{"compound": "InGaZnO₄ (amorphous)", "system": "O atom (bonded to 1 In and 2 Ga; 2.42 Å from the defect) at an O vacancy (charge 0; the missing O was bonded to 3 In and 1 Ga; nearest metals In at 1.5 Å, In at 2.1 Å, Ga at 2.5 Å, In at 2.8 Å and Ga at 3.5 Å)", "method": "LAK on r2SCAN geometries", "remark": "such values missed their lab check; a learned potential made the glass", "oxygen-17 quadrupolar coupling C_Q [MHz]": -3.54}
{"compound": "neutral Si atom interacting with a neutral Br atom in vacuum", "system": "lowest state found, E_int/V_nn, with V_nn the nuclear repulsion energy", "method": "scalar-relativistic r2SCAN", "remark": "not checked against measurements", "Coulomb screening factor for atoms 1.1 Å apart": 0.00965, "Coulomb screening factor for atoms 1.2 Å apart": 0.00691, "Coulomb screening factor for atoms 1.3 Å apart": 0.00472, "Coulomb screening factor for atoms 1.4 Å apart": 0.00302, "Coulomb screening factor for atoms 1.5 Å apart": 0.00174, "Coulomb screening factor for atoms 1.6 Å apart": 0.000787}
{"compound": "clean TiSi₂(001) with the C54 structure", "system": "HfCl4 adsorbed on a full inhibitor layer of butylphosphonic acid (bound by BuPO3H2 → PC4H10O3* + H*; 3.8 per nm²), less one molecule per cell,, lateral cell area 1.57 nm², under 10 Pa of gas", "method": "transition-state theory on r2SCAN+rVV10", "remark": "not checked against measurements; the slab has a lower form; with estimated vibrations", "common logarithm of the fraction of sites occupied by the intact molecule at equilibrium at 250 °C, disregarding reactions": 0.0}
{"compound": "Co_6 supported on α-cristobalite SiO₂(101) with Si-CH₃ groups at a coverage of 4.9 nm⁻²", "system": "putative global minimum, unreacted with the surface", "method": "r2SCAN+rVV10", "remark": "this method missed its lab check; may include a change of the surface itself; rests on an intact structure that is metastable against reacting with the surface", "energy to remove one atom from the cluster as an isolated adatom [eV]": 3.15}